First-principles data

compound & space group & system & functional & remark & specific surface energy [J/m2] & lab value \\
\hline
(11-20)-oriented hexagonal PbSnSb₂ surface & P-6m2 & 5.1 Å thick layer & LDA & - & 0.39 & - \\
(100)-oriented orthorhombic Ti₂CoAuGe₂ surface & Pmn2₁ & 7.6 Å thick layer & MACE-MPA-0 (machine-learned potential) & - & 1.52 & - \\
(101)-oriented tetragonal MoNi surface & P4/mmm & 6.4 Å thick layer & PBE & doubtful: it includes the strain energy of another functional's geometry & 2.28 & - \\
hexagonal potassium phosphide (K₃P) & P6₃/mmc & (0001) slab, 10.1 Å thick layer & r²SCAN & doubtful: it includes the strain energy of another functional's geometry & 0.25 & - \\
WMoSi4 & C2/m & (100) surface, 3.9 Å film & PBEsol & - & 2.65 & - \\
Sb2POCl & P4/nmm & (100) surface, 3.9 Å film & PBE & doubtful: it includes the strain energy of another functional's geometry & 0.07 & - \\
Bi2O2S & I4/mmm & (100) surface, 5.7 Å film & PBE+D3 & - & 1.05 & - \\
(100)-oriented tetragonal YSc₂InN₄ surface & I-4m2 & 4.6 Å thick layer & PBEsol & - & 1.00 & - \\
cubic actinium dihydride (AcH₂) & Fm-3m & (111) slab, 16.9 Å thick layer & r²SCAN & - & 0.63 & - \\
TaNbWC3 & Imm2 & (010) surface, 8.9 Å film & WC & doubtful: it includes the strain energy of another functional's geometry & 1.77 & - \\
(100)-oriented monoclinic AgAl₆ surface & C2/m & 13.0 Å thick layer & EAM (force field) & - & 1.10 & - \\
(110)-oriented tetragonal GeAlAsSe surface & P4/mmm & 13.7 Å thick layer & PBE & doubtful & 0.23 & - \\
(11-20)-oriented CuPt-type InGaP₂ surface & - & 8.1 Å thick layer & PBE & - & 0.58 & - \\
SnS2 & I-42d & (110) surface, 13.6 Å film & MS2 & doubtful: it includes the strain energy of another functional's geometry & 0.60 & - \\
(11-20)-oriented trigonal CuZnS₂ surface & P3m1 & 3.7 Å thick layer & PBE & - & 0.43 & - \\
(001)-oriented tetragonal HfZr₂N₃ surface & I4/mmm & 13.6 Å thick layer & PET-OMat-S (machine-learned potential) & - & 1.26 & - \\
(010)-oriented monoclinic In₂GaAlP₄ surface & Cm & 8.0 Å thick layer & PBEsol & - & 0.77 & - \\
(0001)-oriented corundum-type gallium(III) oxide surface & - & 9.1 Å thick layer & PBE+D3(BJ) & doubtful: it includes the strain energy of another functional's geometry & 1.23 & - \\
(10-10)-oriented δ′-niobium nitride surface & - & 5.2 Å thick layer & SevenNet-0 (machine-learned potential) & - & 1.45 & - \\
(100)-oriented orthorhombic Mg₆SiSnGe surface & Imm2 & 9.2 Å thick layer & PBE & - & 0.66 & - \\
cubic magnesium oxide (MgO) & Fm-3m & (001) slab, 10.5 Å thick layer & MACE-MPA-0 (machine-learned potential) & - & 0.71 & surface energy 1.2 J/m² ((001) face, extrapolated to 0 K, cleavage or contact angle) \\
(010)-oriented orthorhombic VWSi₄ surface & Cmmm & 15.6 Å thick layer & PBE & doubtful: it includes the strain energy of another functional's geometry & 2.35 & - \\
(11-20)-oriented trigonal TaSi₃C₂Ge₂ surface & P3m1 & 6.7 Å thick layer & MACE-MPA-0 (machine-learned potential) & - & 0.92 & - \\
(10-10)-oriented hcp ruthenium surface & P6₃/mmc & 9.3 Å thick layer & LDA (VWN) & doubtful: it includes the strain energy of another functional's geometry & 3.60 & - \\
(001)-oriented C49 titanium disilicide surface & Cmcm & 3.6 Å thick layer & PET-MAD-S 1.6 (machine-learned potential) & - & 1.76 & - \\
(11-20)-oriented hexagonal SrIn₂P₂ surface & P6₃/mmc & 6.1 Å thick layer & PET-OMAD-S+D3(BJ) (machine-learned potential) & - & 1.13 & - \\
(010)-oriented orthorhombic NbW₃ surface & Cmmm & 4.5 Å thick layer & PET-OMat-S (machine-learned potential) & - & 2.85 & - \\
HfTiS4 & Pc & (010) surface, 6.2 Å film & r²SCAN & - & 0.25 & - \\
CoAl2 & P-3m1 & (10-10) surface, 7.1 Å film & PBE & - & 1.16 & - \\
(101)-oriented tetragonal Cu₂TlSe₂ surface & I4/mmm & 11.0 Å thick layer & PET-MAD-S 1.6 (machine-learned potential) & - & 0.41 & - \\
(100)-oriented monoclinic Fe₃PtNi₂ surface & C2/m & 11.5 Å thick layer & PBEsol & - & 2.58 & - \\
(0001)-oriented trigonal tellurium surface & P3₁21 & 10.0 Å thick layer & LDA & - & 0.55 & - \\